DFT results

compound  symmetry  case  theory  remark  result  experimental value
SrB6 (strontium hexaboride)  No. 221  -  DFT-r2SCAN  -  E_f -0.53 eV/atom  formation enthalpy = -50.4 kcal/mol (298 K)
MoSr4O6  No. 167  -  DFT-r2SCAN  -  bulk modulus B 103 GPa  -
Sc6Ba5O14  No. 36  point defect Sn_Sc  the study of a defect (r2SCAN, against HSE06's band edges)  -  formation energy of the defect with the Fermi level at mid-gap, under growth conditions that favour it 0.16 eV  -
edgarbaileyite (Hg6Si2O7)  -  (11-1) facet  DFT-r2SCAN  -  specific surface energy 0.44 J/m^2  -
BiAg2BaSb  No. 129  -  r2SCAN+rVV10  -  bulk modulus B 56 GPa  -
HgSrSiS4  No. 40  -  DFT-HSE06  -  total magnetic moment per atom 0.00 μ_B/atom  -
perovskite lanthanum lutetium oxide  -  -  DFT-HSE06  -  E_f -3.60 eV/atom  -
FeDy2N3  No. 71  point defect H_i  DFT-r2SCAN  4f moments left out  binding energy E_b of one inserted H atom -0.64 eV; volume change on inserting one H atom 0.8 Å3; change in total cell magnetisation on addition of one hydrogen atom 1 μ_B  -